{"formula": "Zr at the coincidence interface of Mo(110) with Ru(0001)", "case": "one solute atom per 1.05 nm², matched at 15:16 surface cells, rotated by 24.7°, Ru strained by 3% and 0.9%", "xc": "r²SCAN", "remark": "not checked against measurements; an idealized interface, with no sites tried inside the Ru", "E_seg^FS, solute from a bulk substitutional site in Mo to the Mo fracture surface (negative = binding) [eV]": -1.05}
{"formula": "Bi solute at the Σ5(310)[001] STGB in bcc Mo", "case": "Γ = 1/0.78 atoms/nm²", "xc": "r²SCAN", "remark": "not checked against measurements", "E_seg^FS (substitutional site in bulk Mo → as-cleaved surface site, negative = bound) [eV]": -4.73}
{"formula": "P at the coincidence interface of Mo(110) with two sheets of graphene", "case": "one solute atom per 1.12 nm², matched at 16:22 surface cells, rotated by 6.2°, graphene strained by -0.1% and -2.6%", "xc": "r²SCAN+rVV10", "remark": "not checked against measurements; an idealized interface, with no sites tried inside the graphene", "E_seg^FS, solute from a bulk substitutional site in Mo to the Mo fracture surface (negative = binding) [eV]": -2.49}